{"formula": "NaGaS2", "sg": "P-3m1, no. 164", "xc": "DFT-PBEsol", "lowest zone-center optical phonon frequency (negative if imaginary) [cm⁻¹]": 116.8, "mean electronic dielectric constant ε_∞": 6.515, "static refractive index n(0) averaged over directions": 2.553}
{"formula": "Ca3La2", "sg": "R-3m, no. 166", "case": "at 6 GPa", "xc": "PET-OMat-S (machine-learned potential)", "lowest zone-center optical phonon frequency (negative if imaginary) [cm⁻¹]": 34.36}
{"formula": "Rh2CuSi2", "sg": "P4/mbm, no. 127", "xc": "SevenNet-0 (machine-learned potential)", "lowest zone-center optical phonon frequency (negative if imaginary) [cm⁻¹]": 20.13}
{"formula": "Ni2CuAl3", "sg": "Cmmm, no. 65", "case": "at 5 GPa", "xc": "DFT (r2SCAN)", "lowest zone-center optical phonon frequency (negative if imaginary) [cm⁻¹]": 92.29}
{"formula": "tellurium", "sg": "P3121, no. 152", "case": "+1% uniaxial deformation along [0001], cell otherwise fixed", "xc": "DFT-PBEsol", "remark": "doubtful: it relaxed to a cell whose proportions differ from the given one's by over 8%", "lowest zone-center optical phonon frequency (negative if imaginary) [cm⁻¹]": 80.56}
{"formula": "GeAs2Te4", "sg": "R-3m", "case": "+2.4% biaxial strain in the (0001) plane", "xc": "rVV10", "lowest zone-center optical phonon frequency (negative if imaginary) [cm⁻¹]": -87.80}
{"formula": "Bi3GaSe6", "sg": "R3m, no. 160", "xc": "HSE06+D3(BJ)", "lowest zone-center optical phonon frequency (negative if imaginary) [cm⁻¹]": 15.08}
{"formula": "nickel monosilicide", "sg": "P4/nmm, no. 129", "case": "fixed PdSi cell", "xc": "PET-OMat-S (machine-learned potential)", "lowest zone-center optical phonon frequency (negative if imaginary) [cm⁻¹]": 111.2}
{"formula": "YNbN2", "sg": "P63/mmc", "case": "+3% biaxial strain in the (0001) plane", "xc": "HISS", "lowest zone-center optical phonon frequency (negative if imaginary) [cm⁻¹]": 116.2}
{"formula": "MoGeSi", "sg": "C2/c, no. 15", "xc": "DFT-PBEsol", "lowest zone-center optical phonon frequency (negative if imaginary) [cm⁻¹]": 125.1}
{"formula": "Ba4N2FI", "sg": "R-3m, no. 166", "case": "fixed Ba4N2FBr cell", "xc": "DFT-PBEsol", "lowest zone-center optical phonon frequency (negative if imaginary) [cm⁻¹]": 28.51}
{"formula": "Rb2LiAgThO4", "sg": "Cm, no. 8", "xc": "MACE-MPA-0 (machine-learned potential)", "lowest zone-center optical phonon frequency (negative if imaginary) [cm⁻¹]": 50.34}
{"formula": "cristobalite-type aluminium phosphate", "sg": "I-4, no. 82", "case": "uniaxial [100] strain of +0.75%", "xc": "DFT (r2SCAN)", "lowest zone-center optical phonon frequency (negative if imaginary) [cm⁻¹]": 117.5}
{"formula": "PbMoF6", "sg": "R-3, no. 148", "xc": "DFT-PBEsol", "lowest zone-center optical phonon frequency (negative if imaginary) [cm⁻¹]": 59.36}
{"formula": "Mg4TaNbN6", "sg": "C2, no. 5", "xc": "DFT-PBEsol", "lowest zone-center optical phonon frequency (negative if imaginary) [cm⁻¹]": 26.07, "mean electronic dielectric constant ε_∞": 8.890, "static refractive index n(0) averaged over directions": 2.982}
{"formula": "Tl3BiTe4", "sg": "I4/mmm, no. 139", "xc": "DFT-PBEsol", "lowest zone-center optical phonon frequency (negative if imaginary) [cm⁻¹]": 20.09}
{"formula": "tantalum tetrafluoride", "sg": "I4/mmm, no. 139", "case": "-3% biaxial strain in (001), no Poisson relaxation", "xc": "rVV10", "lowest zone-center optical phonon frequency (negative if imaginary) [cm⁻¹]": 123.6}
{"formula": "LaHfAu2Ga2", "sg": "P-6m2, no. 187", "xc": "PET-OMat-S (machine-learned potential)", "lowest zone-center optical phonon frequency (negative if imaginary) [cm⁻¹]": 71.90}
{"formula": "chalcopyrite ZnGeSb2", "sg": "I-42d, no. 122", "xc": "hybrid DFT (HSE06)", "lowest zone-center optical phonon frequency (negative if imaginary) [cm⁻¹]": 54.82}
{"formula": "Ta3AlC2 MAX phase", "case": "uniaxial [1-100] strain of +1.5%", "xc": "DFT-PBEsol", "lowest zone-center optical phonon frequency (negative if imaginary) [cm⁻¹]": 49.59}
{"formula": "Co3Ag2Cu", "sg": "C2/m, no. 12", "xc": "EAM (force field)", "lowest zone-center optical phonon frequency (negative if imaginary) [cm⁻¹]": 84.83}
{"formula": "HfPdCu4", "sg": "F-43m, no. 216", "xc": "DFT (r2SCAN)", "lowest zone-center optical phonon frequency (negative if imaginary) [cm⁻¹]": 111.4}
{"formula": "zincblende boron phosphide", "sg": "F-43m, no. 216", "case": "uniaxial [001] strain of -2.4%", "xc": "hybrid DFT (HSE06)", "lowest zone-center optical phonon frequency (negative if imaginary) [cm⁻¹]": 853.6}
{"formula": "AgMg2AlTe4", "sg": "I-42m, no. 121", "case": "at 1.5 GPa", "xc": "hybrid DFT (HSE06)", "lowest zone-center optical phonon frequency (negative if imaginary) [cm⁻¹]": 37.51}